When monoclinic ReSn3S6Se2 in Pm, no. 6 is calculated with rev-vdW-DF2, the ⟨d$_{NN}$⟩ (Re site, 6-fold coordination) is 2.453 Å.
When Hf2FeIr3 in Cmmm is calculated with HSE06 hybrid DFT, the magnetic moment is 0.51 Bohr magnetons per atom.
When BaCa5O6 in C2/m (+1.5% biaxial strain in the (001) plane) is calculated with GGA-PBEsol (remark: doubtful), the electron effective mass m* is 0.55 m_e.
We ran r2SCAN meta-GGA on VTi$_4$Ge$_3$ in I4/mcm and found that its heat of formation is -0.70 eV per atom.
When CuRu$_2$Hf in P4/mmm is calculated with r2SCAN meta-GGA, the DOS within ~0.2 eV of E$_F$ is 1.062 states/eV per atom, the average band velocity magnitude at E$_F$ is 3.603 10⁵ m/s, the G$_{VRH}$ is 89.16 GPa, the Hill-averaged Young's modulus is 235.8 GPa, the elastic stiffness coefficient c$_{11}$ is 308.6 GPa and the elastic stiffness coefficient c$_{12}$ is 160.8 GPa.
When V$_3$Ca$_2$O$_8$ in C2/m ((001) in-plane biaxial strain of +0.75%) is calculated with PBEsol+DMFT, the highest long-lived on-site d-electron moment in the paramagnetic (PM) phase is 0.994 μ_B and the maximum instantaneous local moment of a d shell is 1.564 μ_B.
We ran LAK on Sn$_4$Ag$_3$MgBa$_2$ in P$\bar{4}$m2 (remark: doubtful: it includes the strain energy of another functional's geometry) and found that its heat of formation is -0.30 eV per atom.
We ran r2SCAN meta-GGA on In$_5$N$_3$As$_2$ in C2 and found that its volume per atom is 19.8 Å3/atom.
When Be$_4$NaAs$_2$P in C2/m is calculated with HSE06 hybrid DFT, the volume per atom is 15.3 Å3/atom.
We ran DD-r2SCANH on 2H delafossite AlAgO$_2$ ((11$\bar{2}$0) in-plane biaxial strain of +2.4%, no out-of-plane cell relaxation) and found that its strong-absorption onset (α = 10 μm⁻¹) is 4.765 eV, its R(589 nm) is 13.64 %, its RI at 589 nm is 2.171, its extinction coefficient k at 589 nm is 0.000, its RI at 193 nm is 1.595 and its extinction coefficient k at 193 nm is 1.544.
When La4Y4SnGe3S2 in Amm2 is calculated with GGA-PBEsol, the heat of formation is -1.00 eV per atom.
We ran PBEsol+DMFT on Cu$_8$IrCoNb$_2$ in P$\bar{4}$m2 (cell parameters taken from Nb$_2$CoIrNi$_8$) and found that its highest long-lived on-site d-electron moment in the paramagnetic (PM) phase is 0.258 μ_B, its maximum instantaneous local moment of a d shell is 1.762 μ_B and its mass enhancement m*/m is 1.166.
When TlLuSe$_2$ in R$\bar{3}$m is calculated with r2SCAN meta-GGA, the theoretical direct band gap is 2.341 eV.
We ran LMBJ on nitronium nitrate (N$_2$O$_5$) (P = 1 GPa) (remark: doubtful) and found that its reciprocal of the direction-averaged inverse hole effective mass is 6.589 m_e.
When Re$_3$Si in Fm$\bar{3}$m is calculated with DFT-LDA, the DOS within ~0.2 eV of E$_F$ is 0.783 states/eV per atom, the average band velocity magnitude at E$_F$ is 4.047 10⁵ m/s, the G$_{VRH}$ is 51.02 GPa, the Hill-averaged Young's modulus is 145.9 GPa, the elastic stiffness coefficient c$_{11}$ is 405.6 GPa and the elastic stiffness coefficient c$_{12}$ is 315.1 GPa.
We ran WC on PtAsS in P2$_1$3 and found that its DOS within ~0.4 eV of E$_F$ is 0.471 states/eV per atom.